DFT results

PdNiGe2 in P2_1/m, uniaxially strained by -2.4% along [001] by DFT (r2SCAN) -> first-shell Pd bond distance (max.) 2.909 angstrom, avg. transverse strain ε_T 0.862 %
VPd2 in Immm, biaxial ε_∥ = +1%, (010) plane by DFT (r2SCAN) -> first-shell Pd bond distance (max.) 2.825 angstrom, perpendicular strain ε_⊥ along the (010) normal -1.395 %
Mn2CoPt2Pd3 in Amm2, at 5 GPa by DFT-PBEsol -> first-shell Pd bond distance (max.) 2.743 angstrom, ΔV/V -2.488 %
C6H12N2PdS4 in P-1 by HSE06+D3 -> first-shell Pd bond distance (max.) 2.328 angstrom
PdSn4 in Ccce by DFT (r2SCAN) -> first-shell Pd bond distance (max.) 2.816 angstrom
Pd3Si4 in C2/m, biaxial ε_∥ = +1%, (100) plane by DFT (r2SCAN) -> first-shell Pd bond distance (max.) 2.741 angstrom, perpendicular strain ε_⊥ along the (100) normal -1.066 %
TiPd3 in Pmmn, biaxial ε_∥ = +1.5%, (001) plane by DFT (r2SCAN) -> first-shell Pd bond distance (max.) 2.826 angstrom, perpendicular strain ε_⊥ along the (001) normal -1.459 %
Pd5Zn3 in Cmmm by DFT (r2SCAN) -> first-shell Pd bond distance (max.) 3.032 angstrom
Ca2Pd6Ga in C2/m, uniaxially strained by +1% along [100] by DFT (r2SCAN) -> first-shell Pd bond distance (max.) 3.213 angstrom, avg. transverse strain ε_T -0.338 %
Pd2B in Pnnm, +1.5% biaxial strain in the (001) plane by DFT (r2SCAN) -> first-shell Pd bond distance (max.) 2.167 angstrom, perpendicular strain ε_⊥ along the (001) normal -1.567 %
Pd5Ag in C2/m, -1% biaxial strain in the (001) plane by DFT (r2SCAN) -> first-shell Pd bond distance (max.) 2.807 angstrom, perpendicular strain ε_⊥ along the (001) normal 0.922 %
MnP-type PdGe in Pnma by DFT (r2SCAN) -> first-shell Pd bond distance (max.) 2.987 angstrom
MnP-type PdSi by DFT (r2SCAN) -> first-shell Pd bond distance (max.) 2.913 angstrom
PtPdV6Si4 in Pm, -2% uniaxial strain along [010] by DFT (r2SCAN) -> first-shell Pd bond distance (max.) 2.968 angstrom, avg. transverse strain ε_T 1.032 %
Pd5AuBi4 in Immm by DFT (r2SCAN) -> first-shell Pd bond distance (max.) 2.934 angstrom
Pt2Pd5 in C2/m, biaxial ε_∥ = -1%, (001) plane by DFT (r2SCAN) -> first-shell Pd bond distance (max.) 2.822 angstrom, perpendicular strain ε_⊥ along the (001) normal 1.446 %
Sr2Pd2Al in Fdd2, biaxial ε_∥ = +1%, (001) plane by DFT (r2SCAN) -> first-shell Pd bond distance (max.) 2.578 angstrom, perpendicular strain ε_⊥ along the (001) normal -0.900 %
Fe2CoPd in Cmmm by DFT-PBEsol -> first-shell Pd bond distance (max.) 3.171 angstrom
Ba2RhPdSn4 in Amm2, -3% biaxial strain in the (100) plane by DFT (r2SCAN) -> first-shell Pd bond distance (max.) 2.804 angstrom, perpendicular strain ε_⊥ along the (100) normal 3.326 %
Ag3Pd3InSb in Imm2, biaxial ε_∥ = +2.4%, (010) plane by DFT (r2SCAN) -> first-shell Pd bond distance (max.) 3.401 angstrom, perpendicular strain ε_⊥ along the (010) normal -2.179 %
Pt5PdCo6 in Immm by DFT-PBEsol -> first-shell Pd bond distance (max.) 2.646 angstrom
ordered Pd5Se0.5S3.5 in P1, uniaxially strained by -2% along [010] by DFT (r2SCAN) -> first-shell Pd bond distance (max.) 2.686 angstrom, avg. transverse strain ε_T 0.855 %
HfPdSi in Pnma, biaxial ε_∥ = +1.5%, (001) plane by DFT (r2SCAN) -> first-shell Pd bond distance (max.) 3.124 angstrom, perpendicular strain ε_⊥ along the (001) normal -1.034 %
PtPd7 in Cmmm, +1.5% uniaxial strain along [001] by DFT (r2SCAN) -> first-shell Pd bond distance (max.) 2.786 angstrom, avg. transverse strain ε_T -0.627 %
PtPdSi2 in P2_1/m, biaxial ε_∥ = +2.4%, (010) plane by DFT (r2SCAN) -> first-shell Pd bond distance (max.) 2.937 angstrom, perpendicular strain ε_⊥ along the (010) normal -2.921 %